[r²SCAN] Ti2AlC (R3m), V substituting for Ti (site 1 of 2), 1 in 14: substitution energy = 0.4 eV
[rMS-RPBEl] Fe₂PtPdSi₂ (#99), substitutional Zn on the Fe site, 1-in-8 replacement (remark: doubtful: it includes the strain energy of another functional's geometry): substitution energy = 0.6 eV
[PBEsol] hexagonal close-packed ruthenium metal, Be at a substitutional site, 1-in-36 replacement: substitution energy = 0.6 eV
[optB86b-vdW] L12 TaIr₃ (#221), substitutional Bi on the Ta site, 1-in-8 replacement (remark: doubtful: it includes the strain energy of another functional's geometry): substitution energy = 4.2 eV
[PBEsol] LaAlGeO₅ (#15), substitutional F on the O site (3-fold site), 1-in-20 replacement: substitution energy = 1.0 eV
[r²SCAN] Ti₂AlN MAX phase, substitutional Se on the N site, 1-in-8 replacement: substitution energy = 5.0 eV
[r²SCAN] KBr₃ (potassium tribromide) (#166), substitutional Cl on the Br site (2-fold site), 1-in-24 replacement: substitution energy = 0.2 eV
[r²SCAN] LiNbO₂ (lithium niobite) (#194), substitutional Se on the O site, 1-in-16 replacement (remark: doubtful): substitution energy = 5.3 eV
[vdW-DF-cx] RbSb2Se4 (P-1), As substituting for Se (site 3 of 4), 1 in 24 (remark: doubtful: it includes the strain energy of another functional's geometry): substitution energy = 1.5 eV
[optB88-vdW] ordered Hf₁.₅Zr₀.₅Co (#26), substitutional Ni on the Co site (next to 5 Hf and 2 Zr), 1-in-8 replacement (remark: doubtful: it includes the strain energy of another functional's geometry): substitution energy = 0.0 eV
[SevenNet-0 (machine-learned potential)] LaTiNbO₆ (#5), substitutional S on the O site (site 2 of 6), 1-in-24 replacement (remark: doubtful: the cells may differ in a second way, such as a distortion that only some of them made, so their differences needn't come from the stated change): substitution energy = 3.1 eV
[r²SCAN+rVV10+SOC] Ca₃Pt₆PdB₂ (#12), substitutional Al on the Pt site, 1-in-18 replacement (remark: doubtful: it includes the strain energy of another functional's geometry): substitution energy = 0.4 eV
[MACE-MPA-0 (machine-learned potential)] LiNbO3-type zinc metatitanate, substitutional Be on the Zn site, 1-in-8 replacement: substitution energy = -1.4 eV
[r²SCAN+D3(BJ)-ATM] V₂MoAu (#123), substitutional Hg on the Au site, 1-in-8 replacement: substitution energy = 0.6 eV
[r²SCAN] Ir₃Rh₂ (#139), substitutional Cu on the Rh site, 1-in-10 replacement: substitution energy = 0.5 eV
[r²SCAN] ordered ZnSe₀.₅Te₀.₅ (#8), substitutional Br on the Te site (site 2 of 3), 1-in-9 replacement (remark: doubtful): substitution energy = 1.0 eV
[PBEsol] HfRh₂Ga (#139), substitutional Ru on the Rh site, 1-in-16 replacement: substitution energy = 0.6 eV
[optB86b-vdW] CaMgPd₂Si₂ (#164), substitutional Pt on the Pd site, 1-in-18 replacement (remark: doubtful: it includes the strain energy of another functional's geometry): substitution energy = -0.5 eV
[r²SCAN] BeCN₂ (#119), substitutional B on the C site, 1-in-9 replacement: substitution energy = 0.8 eV
[HSE06] NiAu₃ (#123), substitutional Li on the Au site (next to 12 Au), 1-in-24 replacement: substitution energy = -1.3 eV
[WC] V₅BGe₃ (#193), substitutional Ti on the vanadium site (8-fold site), 1-in-20 replacement (remark: doubtful: it includes the strain energy of another functional's geometry): substitution energy = -0.4 eV
[r²SCAN+D3(BJ)-ATM] YZrSb (#139), substitutional Bi on the Sb site, 1-in-10 replacement: substitution energy = 0.8 eV
[HSE06] CoGaSn (#216), substitutional Si on the Ga site, 1-in-8 replacement: substitution energy = 0.0 eV
[SevenNet-l3i5 (machine-learned potential)] ScHfZr2 (P4/mmm), Y substituting for Hf, 1 in 8: substitution energy = 0.2 eV
[HSE06] Sr₂Pt₃NiAl₄ (#21), substitutional Hf on the Sr site, 1-in-6 replacement: substitution energy = 0.8 eV
[r²SCAN] Fe₁₁Co₂Pt₂Ni (#25), substitutional Ga on the Fe site (site 5 of 7), 1-in-22 replacement: substitution energy = -0.4 eV
[WC] Ru₃CoNi₂Al₆ (#38), substitutional Pd on the Ru site (next to 8 Al, 2 Co, 1 Ni and 3 Ru), 1-in-6 replacement (remark: doubtful: it includes the strain energy of another functional's geometry): substitution energy = -0.5 eV
[PBEsol] GeS₂ (germanium(IV) sulfide) (#137), substitutional Co on the Ge site, 1-in-8 replacement (remark: doubtful: it includes the strain energy of another functional's geometry): substitution energy = 1.3 eV
[PBEsol] LaAu₆Si₂ (#123), substitutional Ga on the Si site, 1-in-8 replacement: substitution energy = 0.0 eV
[LDA] ordered CdS₀.₆Se₀.₄ (#71), substitutional Cl on the S site (site 1 of 2), 1-in-9 replacement (remark: doubtful: it includes the strain energy of another functional's geometry): substitution energy = -1.0 eV
[PET-OMat-S (machine-learned potential)] Fe2Si (P-62m), Co substituting for Fe (13-fold site), 1 in 18: substitution energy = 0.0 eV
[rev-vdW-DF2] Ta3In (Pm-3n), Cd substituting for In, 1 in 8 (remark: doubtful: it includes the strain energy of another functional's geometry): substitution energy = 0.6 eV